formula, method, valence offset (film less substrate) [eV], conduction offset (film less substrate) [eV]
R-3m BaSiF6(11-20) on P-6m2 InSe(0001), r²SCAN+rVV10 with HSE06 band edges, -4.75, 4.46